Computed values

hexagonal Ge2NiY3Zn3 (space group P-62m) by DFT-r2SCAN → EFG Vzz (Y) -2.36 ×10²¹ V/m², EFG asymmetry (Y) 0.30, EFG Vzz (Ni) 0.69 ×10²¹ V/m², EFG asymmetry (Ni) 0.00, absolute value of eQV_zz/h at the nickel nucleus 2.70 MHz, max. NQR freq. (Ni) 1.35 MHz
FePt9Ga2 (space group P4/mmm) by DFT-r2SCAN → net magnetic moment μ 0.0 μB/atom
MgV4AlC2 (space group P-6m2) by DFT-r2SCAN → imaginary part of the interband dielectric function at 0.5 eV 62, imaginary part of the interband dielectric function at 0.75 eV 47, imaginary part of the interband dielectric function at 1 eV 35, imaginary part of the interband dielectric function at 1.25 eV 23, imaginary part of the interband dielectric function at 1.5 eV 16, imaginary part of the interband dielectric function at 2 eV 18
monoclinic Er2HoO6Rb3 (space group C2/m) by DFT-r2SCAN → effective electron mass in the a direction 0.54 m₀, electron m* (∥ b) 0.54 m₀, effective electron mass along c* 0.65 m₀
tetragonal AuHf2NTi (space group P4/mmm) by DFT-r2SCAN → imaginary part of the interband dielectric function at 3 eV 14, imaginary part of the interband dielectric function at 5 eV 8.0
Cu2ZnSi (space group R-3m) by DFT-r2SCAN → volume-normalized absorption cross section of a small nanosphere in water (400–700 nm) 9.7 μm²/μm³, volume-normalized absorption cross section of a small nanosphere in water (700–1350 nm) 3.1 μm²/μm³
cubic HNa3Po (space group Pm-3m) by DFT-r2SCAN → formation enthalpy -0.7 eV atom⁻¹
monoclinic EuF7Hf (space group P2_1) by DFT-r2SCAN → magnetisation μ0M 0.49 T